First-principles data

Task: estimate the r2SCAN+rVV10 result for a zero-bias MIM junction of FE Hf0.5Zr0.5O2(001) (Pca2_1) with W(110) on both sides (8 cation planes thick, ordered alloy, bcc W strained to fit the film, abrupt single-domain model, polarization counted from cubic fluorite, with Mo in place of all the outermost cations and 1 O added for each outermost cation at its top interface, polarized away from the top interface, planes counted from the interface that the polarization points away from) (remark: not checked against measurements).
Answer: density of states at the Fermi level in cation plane 7 0.0084 per eV per cation and density of states at the Fermi level in cation plane 8 0.21 per eV per cation

Q: What does harmonic transition-state theory on optB88-vdW//rev-vdW-DF2 give for the reaction CH3CH2CH2CH* → CH3CH2CH2C* + H* on Al/Cu-terminated θ-CuAl2(101) (remark: the same calculation in rev-vdW-DF2 missed its lab check on barriers)?
A: The log10 of the forward rate constant in s⁻¹ (200 °C) is 1.4, the log10 of the forward rate constant in s⁻¹ (300 °C) is 3.5, the log10 of the forward rate constant in s⁻¹ (400 °C) is 4.9 and the log10 of the backward rate constant in s⁻¹ (300 °C, per site at unit coverages) is 6.2.

Q: What does r2SCAN-D4//ωB97X-D3(BJ) give for gaseous Ni(CH3S)Cp (remark: the singlet is spin-contaminated, so the true gap may be twice this)?
A: The energy of the singlet relative to the triplet is 29.0 kJ/mol.

Q: What does r2SCAN+rVV10 with PBEsol's Born charges and ε∞ give for perovskite SrHfO3 with 1 La for Sr and 1 Na for Sr in 8 formula units (lowest arrangement found, stress-free, space group Pm, pseudocubic axes a ≤ b ≤ c, single domain at 0 K and fixed strain) (remark: not checked against measurements)?
A: The permittivity between fields of ±1 MV/cm (along c) is 27.9, the polarization induced by 1 MV/cm (along c, in the stiffer sense) is 2.33 μC/cm² and the energy density stored at 1 MV/cm (along c, in the stiffer sense) is 1.17 J/cm³.

Task: estimate the r2SCAN-D4//ωB97X-D3(BJ) result for the gas-phase dissociative electron attachment e⁻ + As(NEt2)2(OH) → As(NEt2)(OH) + NEt2⁻ (remark: not checked against measurements).
Answer: thermochemical threshold energy at 0 K 1.63 eV

Task: estimate the PBEsol at r2SCAN's lattice result for a substitutional Hf impurity at the Y site paired with an O interstitial in cubic yttrium sesquioxide (charge -1, C1 symmetry, local vibrational mode: the highest of 3, mainly a stretch of Hf-O) (remark: its lab check passed, but had no case like this).
Answer: harmonic wavenumber 660 cm-1

Q: What does r2SCAN+rVV10 give for Zr/Mg(0001) (single adatom) (remark: this method missed its lab check on metal adatoms)?
A: The adsorption energy from the free atom (negative if bound) is -2.674 eV.

Task: estimate the r2SCAN meta-GGA result for an H atom (neighbours Ga at 1.56 Å (which has 3 O), Ga at 2.17 Å (5 O); nearest O at 2.47 and 2.60 Å) at an O vacancy holding one H (charge 0; as H on metal; the missing O was bonded to 4 Ga; nearest metals Ga at 1.7 Å, Ga at 2.2 Å, Ga at 2.2 Å, Ga at 2.3 Å and Ga at 3.4 Å) in amorphous Ga2O3 (remark: not checked against measurements; a learned potential made the glass; this form is never the stable one in HSE06).
Answer: isotropic ¹H hyperfine coupling 42.1 MHz, principal ¹H hyperfine value (smallest in size) 35.4 MHz, principal ¹H hyperfine value (middle in size) 36.1 MHz and principal ¹H hyperfine value (largest in size) 54.7 MHz

Task: estimate the PBEsol on HSE06 geometries result for a substitutional Ir impurity at the Al site in corundum (aluminum(III) oxide) (charge -3, spin 1/2, about C1 symmetry, nucleus: Ir with 3 O at 1.98 to 2.25 Å, part of the defect and with the most spin) (remark: this charge is never the stable one).
Answer: net spin on the atom (in its Voronoi cell) 0.637 electrons

Task: estimate the PBEsol on rescaled r2SCAN geometries result for interstitial Cl (Cl_i) diffusion in zirconium disilicide (Cmcm, orthorhombic) (host Si pushed off its site and replaced by Cl in the relaxed initial state) (remark: not checked against measurements; reaching this path from the most stable site may cost more).
Answer: migration barrier for diffusion in three dimensions (without zero-point energy) 2.32 eV and migration barrier for diffusion in three dimensions (with zero-point energy from r2SCAN) 2.33 eV

Task: estimate the G0W0@ωB97X-D3(BJ)//ωB97X-D3(BJ) result for gaseous SiF4(thf) (name: tetrafluoro(tetrahydrofuran)silicon) (remark: not checked against measurements).
Answer: binding energy of occupied level 23 (counted from the highest, with levels of like energy grouped) 37.3 eV and binding energy of occupied level 24 (counted from the highest, with levels of like energy grouped) 38.3 eV

Task: estimate the rev-vdW-DF2 result for cyclo[CH(SiCl2)CHCHCHCH](ads) on Mo5Si3(110), Si-terminated (remark: this method missed its lab check).
Answer: formation energy (against HCl(g), SiH4(g), CH4(g) and H2(g)) 2.09 eV